{"compound": "the gas-phase dissociation HfCpMe2 → HfCpMe + CH3", "method": "ωB97M-V//ωB97X-D3(BJ)", "remark": "not checked against measurements; spin-contaminated", "bond dissociation energy D_0 [eV]": 3.09}
{"compound": "defect complex of an oxygen vacancy and an added fluorine atom near the a-SiO2/a-InGaZnO4 heterointerface (model 2)", "system": "3.4 Å deep in a-InGaZnO4, measured from interface 2", "method": "r2SCAN", "remark": "one site in one model; shallow levels aren't counted", "stable charge state across the a-InGaZnO4 band gap [e]": 1}
{"compound": "hydroxylated monoclinic HfO2(001), with 7.6 bridging OH per nm², after replacing 7.6 OH per nm² by Br", "system": "reaction OH(surface) + HBr(g) → Br(surface) + H2O(g), 1.05 nm² cell", "method": "r2SCAN+rVV10", "remark": "not checked against measurements", "mean energy change of the reaction on going from zero to this coverage [eV]": 0.19, "mean differential reaction energy over the coverage step from 5.7 per nm² to this coverage [eV]": 0.52}
{"compound": "first intermediate in the aqueous cleavage of the Si-O bond of Si(OH)2-O in the ring Si(OH)2O(SiH2O) (a cluster model of strained SiO2) by H3PO4", "system": "3 further explicit waters, etchant at 1 mol/L, associative path; at this point: adduct", "method": "B3LYP-D4/C-PCM", "length of the Si–O bond to the leaving group [Å]": 1.821}